Simulation summary

optB88-vdW//rev-vdW-DF2 gives the surface reaction SiCl4* → SiCl3* + Cl* over Si-terminated Mo3Si(110) with a preadsorbed Cl density of 4.4 per nm² (A = 1.35 nm²) (remark: not checked against measurements) a reaction energy for separately adsorbed reactants and products of -1.27 eV.
optB88-vdW//rev-vdW-DF2 gives the reaction Ru(cymene)(chd)* → Ru(chd)* + cymene* on Ru(10-15) precovered with 5.9 O per nm² (1.69 nm² cell, chd: 1,3-cyclohexadiene, cymene: p-cymene) (remark: the same calculation in rev-vdW-DF2 missed its lab check on clean surfaces' barriers; the layer rearranges into a higher form than its reference, and a lower one may exist; an adsorbate's ring lies on the surface, and has nearly left its metal; an adsorbed state may be short-lived; it may split as it lands; the barrier may be far too high, as the path may not begin at the reactant's lowest pose; the search may have missed a lower arrangement of the layer; the path may rise further; only an estimate, as no saddle converged) an E_TS − E_IS, with the adsorbed reactant as initial state of 0.57 eV.
DFT (r2SCAN) predicts that a Ga atom (bonded to 4 O at 1.85 to 1.91 Å) in amorphous Ga-Zn-O with Ga:Zn = 2:1 (no defects, quench #6) (remark: such values missed their lab check; a learned potential made the glass) has a C_Q (e²qQ/h) of ⁷¹Ga of 20.7 MHz and a quadrupolar asymmetry of 0.27.
hybrid DFT (HSE06) gives a substitutional S impurity at the Si site (SSi) in zinc-blende Si0.5Ge0.5 (F-43m) (an ordered alloy, charge +1, spin 1/2, about Td symmetry, nucleus: Ge with 4 Si at 2.40 Å, 6.69 Å from the atom with the most spin, mean of 12 alike) (remark: the isotropic part lacks core polarization) an isotropic ⁷³Ge hyperfine constant of -2.84 MHz and a ⁷³Ge dipolar hyperfine constant T (A∥ = a_iso + 2T) of -0.01 MHz.